DFT results

When Fm-3m Li2S(110) on Cc Cu2GeSe3(010) is calculated with r2SCAN+rVV10 with HSE06 band edges, the VBO (film − the substrate) is -2.42 eV and the CBO (film − the substrate) is 1.42 eV.
When the GaN/AlGaN (75% Al) interface, strained to GaN (0001) is calculated with HSE06 with spin–orbit coupling, the CBO (second layer − the first layer) is 0.895 eV, the computed energy gap of the first layer is 3.22 eV and the computed energy gap of the second layer is 4.54 eV.
We ran r2SCAN+rVV10 with HSE06 band edges on the BaF$_{2}$(110) (Fm$\bar{3}$m)/LaYO$_{3}$(001) (Pnma) interface and found that its VBO (film − the substrate) is -4.11 eV and its CBO (film − the substrate) is -1.63 eV.
We ran r2SCAN+rVV10 on Fm-3m Co2MnSi(111) on Fm-3m CaF2(111) (remark: this method failed a lab check: work of separation) and found that its interfacial work of separation is 1.10 J/m2.